Crystal  Symmetry  System  Method  Result
arsenopyrite-type RuSbTe  P21/c  -  HSE06 with spin-orbit coupling where it matters, averaged at 300 K, over all directions  mean hole mass in HSE06 0.65 mₑ
monoclinic Bi2OF4  C2/c, monoclinic  -  r2SCAN  shear modulus 29 GPa; Young's modulus 73 GPa
Li2ZrN2  P-3m1  -  LDA  formation energy -1.43 eV/atom
triclinic Rh2Pd13  P-1, triclinic  -  PBEsol  density 12.21 g/cm³; energy above competing phases 34 meV/atom; states at Fermi level 2.17 per eV per atom
triclinic ordered Hf0.25Zr0.75O2  P1, triclinic  W_Hf  the study of a defect in HSE06 (on r2SCAN's structures)  defect's donor level by HSE06, below the conduction-band bottom 2.24 eV; defect's acceptor level by HSE06, above the valence-band top 5.06 eV; defect's deepest level by HSE06, from the nearer band edge 2.61 eV
monoclinic AgAlSeS  Cc, monoclinic  V_Ag⁰  r2SCAN+rVV10 with the RPA's correction  energy of a vacancy of Ag with the RPA's correction 1.32 eV
monoclinic Sr2SiO4  -  -  r2SCAN0  volume 13.8 Å³/atom
trigonal LiCaNi2Ge2  P-3m1, trigonal  -  r2SCAN  share of the equilibrium shape on {0001} 7.3 %